compound, space group, case, functional, remark, result
CaFeNbO6Pb, F-43m, -, PBE, not the ground state, density 6.396 g/cm³; avg. NN distance r_NN 2.157 angstrom; cell parameter a 7.995 angstrom; average distance from the Pb site to its 12 nearest neighbors 2.827 angstrom
MoNb, Cmmm, +1.5% equibiaxial strain in (100), r²SCAN, -, cell parameter a 3.188 angstrom; b 4.664 angstrom; c-axis lattice parameter 4.573 angstrom; density 9.225 g/cm³; avg. NN distance r_NN 2.787 angstrom; shortest Mo nearest-neighbour distance 2.787 angstrom
Bi2KLiO6, R32, at 9 GPa, PBEsol, -, average volume per atom 12.6 A^3/atom
ordered LiMg0.5Cd0.5, P6_3/mmc, -, PBEsol, -, density 3.010 g/cm³; avg. NN distance r_NN 2.746 angstrom; cell parameter a 4.833 angstrom; c-axis lattice parameter 8.214 angstrom; average distance from the Cd site to its 11 nearest neighbors 2.954 angstrom
IrMn, P4/mmm, -, SevenNet-0 (machine-learned potential), not the ground state, G_H 83.22 GPa; VRH-averaged elastic modulus E 221.0 GPa; second-order elastic constant C11 388.4 GPa; second-order elastic constant C12 68.16 GPa; second-order elastic constant C13 163.8 GPa; second-order elastic constant C33 372.4 GPa
LaTe6Y, Amm2, -0.5% equibiaxial strain in (001), PBE+D3(BJ), -, cell parameter a 4.308 angstrom; b 4.306 angstrom; c-axis lattice parameter 25.75 angstrom; density 6.909 g/cm³; avg. NN distance r_NN 3.117 angstrom; shortest Te nearest-neighbour distance 3.045 angstrom
ordered Ta0.5Nb0.5C, R-3m, -, PBEsol, -, average volume per atom 11.0 A^3/atom
PbBi2SnO6, R3, -1% biaxial strain in the (10-10) plane, LDA, -, c-axis lattice parameter 14.52 angstrom; density 9.317 g/cm³; avg. NN distance r_NN 2.159 angstrom; shortest Sn nearest-neighbour distance 2.060 angstrom; maximum distance from Sn to its first-shell neighbors 2.130 angstrom; perpendicular strain ε_⊥ along the (10-10) normal 1.248 %